First-principles data

crystal, symmetry, system, functional, remark, result
WZr3N6, #206, -, r²SCAN+rVV10, -, ρ_calc 7.25 g/cm³; decomposition energy ΔEd (compound minus competing phases) 28 meV/atom; energy of cohesion 6.96 eV atom⁻¹
K2NaGaP2, Ibam, -, r²SCAN, -, "BTE-calculated LTC along the a axis at 300 K using r2SCAN 2.14 W/m·K; κL along b at 300 K (r2SCAN, phonon BTE) 1.43 W/m·K; lattice thermal conductivity along [001] at 300 K obtained by solving the BTE with r2SCAN force constants 3.18 W/m·K; Λ50 at 300 K (phonon BTE, r2SCAN) 21.4 nm; isotropic average of the lattice thermal conductivity tensor at 300 K without isotopic disorder (phonon Boltzmann equation, r2SCAN meta-GGA) 2.26 W/m·K; fractional four-phonon contribution to the inverse lifetime of heat-carrying phonons at 300 K from Boltzmann transport theory at the r2SCAN level 10.0 %"
ZnSc2S, #63, -, r²SCAN, -, "spread of the SC gap Δ(k) over the FS (r2SCAN, incl. any SOC correction) 89 %; clean-limit λL (r2SCAN, SOC-corrected where applicable) 70 nm; coherence length ξ of the defect-free superconductor from r2SCAN, with any correction for spin-orbit interaction 442 nm; product λ⟨ω²⟩ of EPC constant and mean square phonon frequency in r2SCAN, with any SOC correction 166 meV²; ωln 14.2 meV"
InSbTe3, #10, -, r²SCAN+rVV10, -, volume per atom 32 A^3/atom
AlRhSc2, #225, (311) surface plane, r²SCAN, -, vacuum work function 3.5 eV
Ir9Y2B6, #166, -, r²SCAN, -, elastic shear modulus 134 GPa; Young's modulus (Y) 343 GPa
K3BP2, #15, -, HSE, -, computed bandgap 2.4 eV
Sn2Ni2VSc, #160, "(10-14) surface plane, treated as non-magnetic", r²SCAN, may be polar, surface energy 1.8 J m⁻²
Zn4Se3S, #160, -, HSE, -, computed bandgap 2.4 eV
W2Ta5, #166, (11-20) surface plane, r²SCAN, -, vacuum work function 4.9 eV
In2Bi2Se5, #160, carriers: holes, "HSE06 with spin-orbit coupling where it matters, averaged at 300 K, over all directions", -, ⟨mh*⟩ (HSE06) 0.26 m0
PbTeO3, P41, -, "HSE06, with r²SCAN's spin-orbit correction", -, computed photodiode band gap 3.62 eV